Simulation summary

InGaZnO4 in the amorphous phase, metal with a share of the trapped electrons at an O vacancy holding one H (charge -1; with two electrons trapped on metals) by LAK on r2SCAN geometries (remark: such values missed their lab check; a learned potential made the glass; some sites may ionize in a larger cell; some sites aren't minima in HSE06; some sites include a lasting rearrangement of the glass; most sites are probably less stable than at charge +1) -> ⁷¹Ga nuclear quadrupole coupling constant C_Q (mean absolute value, 25 sites with Ga in that position) 21.6 MHz, smallest magnitude of the ⁷¹Ga quadrupole coupling constant C_Q over 25 sites where the metal is Ga 10.9 MHz, maximum magnitude of C_Q(⁷¹Ga) over 25 such Ga sites 41.9 MHz, std. dev. (1σ) of abs(C_Q) for ⁷¹Ga over 25 sites where the atom is Ga 7.6 MHz